Simulation summary

Q: What does r2SCAN give for Ti4MnCo3 (space group P4/mmm)?
A: The d ln M/d ln V is 3.03 and the bulk modulus B is 168 GPa.

Q: What does r2SCAN give for TaPt (space group Pmma)?
A: The d ln M/d ln V is 1.38 and the bulk modulus B is 262 GPa.

Q: What does r2SCAN give for Sc4MgZn (space group P4/mmm)?
A: The d ln M/d ln V is 0.16 and the bulk modulus B is 58.2 GPa.

Q: What does r2SCAN give for MnFe5 (space group Cmmm)?
A: The d ln M/d ln V is 0.57 and the bulk modulus B is 147 GPa.

Q: What does r2SCAN give for MgCo4In6 (space group I-42m)?
A: The d ln M/d ln V is 0.86 and the bulk modulus B is 80.9 GPa.

Q: What does r2SCAN give for TiPdAl (space group P63/mmc)?
A: The d ln M/d ln V is 3.78 and the bulk modulus B is 139 GPa.

Q: What does r2SCAN give for CoPt3Ge4 (space group Pm)?
A: The d ln M/d ln V is 4.13 and the bulk modulus B is 151 GPa.

Q: What does r2SCAN give for Ca3Co4P4 (space group I-43m)?
A: The d ln M/d ln V is 0.76 and the bulk modulus B is 124 GPa.

Q: What does r2SCAN give for Sr2MnRh4As3 (space group P-4m2)?
A: The d ln M/d ln V is 0.42 and the bulk modulus B is 119 GPa.

Q: What does r2SCAN give for Ba2SrAg (space group P212121)?
A: The d ln M/d ln V is 0.31 and the bulk modulus B is 13.3 GPa.

Q: What does r2SCAN give for Mg3MnIr2 (space group Fd-3m)?
A: The d ln M/d ln V is 0.57 and the bulk modulus B is 105 GPa.

Q: What does r2SCAN give for BaYNiS3 (space group Cmcm)?
A: The d ln M/d ln V is 0.20 and the bulk modulus B is 57.4 GPa.

Q: What does r²SCAN+U give for Cu2CoMn3(PO4)6 (space group P1)?
A: The d ln M/d ln V is 0.22 and the bulk modulus B is 134 GPa.

Q: What does r2SCAN give for Ti3Co2Al3 (space group P-62m)?
A: The d ln M/d ln V is 3.18 and the bulk modulus B is 137 GPa.

Q: What does r2SCAN give for Mg2Co5InB2 (space group P4/mbm)?
A: The d ln M/d ln V is 3.72 and the bulk modulus B is 148 GPa.

Task: estimate the r2SCAN result for MnIrP (space group Pnma).
Answer: d ln M/d ln V 0.88 and bulk modulus B 161 GPa

Q: What does r2SCAN give for MnTi3S6 (space group R-3)?
A: The d ln M/d ln V is 1.84 and the bulk modulus B is 53.9 GPa.

Q: What does r2SCAN give for BaCaGa (space group I4mm)?
A: The d ln M/d ln V is 0.98 and the bulk modulus B is 20.7 GPa.

Task: estimate the r2SCAN result for Ti4V3Mo4 (space group C2/m).
Answer: d ln M/d ln V 7.79 and bulk modulus B 158 GPa

Q: What does r2SCAN give for Sc12ZrAl3 (space group P4/mmm)?
A: The d ln M/d ln V is 3.12 and the bulk modulus B is 63.3 GPa.

Q: What does r2SCAN give for ScTiGa2 (space group P4/mmm)?
A: The d ln M/d ln V is 0.73 and the bulk modulus B is 99.6 GPa.

Task: estimate the r2SCAN result for CaMg2Co9 (space group R-3m).
Answer: d ln M/d ln V 0.48 and bulk modulus B 118 GPa

Task: estimate the r2SCAN result for tau-MnAl (space group P4/mmm).
Answer: d ln M/d ln V 1.03 and bulk modulus B 95.1 GPa

Task: estimate the r2SCAN result for Sc3Zn2In (space group P4/mmm).
Answer: d ln M/d ln V 0.61 and bulk modulus B 78.6 GPa

Task: estimate the r2SCAN result for Sr4Rh7P6 (space group Im-3m).
Answer: d ln M/d ln V 1.48 and bulk modulus B 95.1 GPa

Q: What does r2SCAN give for Ti6TaZn5 (space group Immm)?
A: The d ln M/d ln V is 3.36 and the bulk modulus B is 123 GPa.

Q: What does r2SCAN give for Sc3WFe8 (space group R3m)?
A: The d ln M/d ln V is 1.11 and the bulk modulus B is 137 GPa.

Q: What does r2SCAN give for V12AlGe3 (space group Pmmm)?
A: The d ln M/d ln V is 8.31 and the bulk modulus B is 164 GPa.

Task: estimate the r2SCAN result for rutile-like manganese dicyanamide.
Answer: d ln M/d ln V 0.00 and bulk modulus B 6.8 GPa

Task: estimate the r²SCAN+rVV10 result for Y3C (space group Immm).
Answer: d ln M/d ln V 0.24 and bulk modulus B 57.6 GPa

Q: What does r2SCAN give for FeCoB (space group Fmmm)?
A: The d ln M/d ln V is 0.78 and the bulk modulus B is 260 GPa.

Q: What does r2SCAN give for Fe2Ni3Zn (space group P4/mmm)?
A: The d ln M/d ln V is 0.57 and the bulk modulus B is 184 GPa.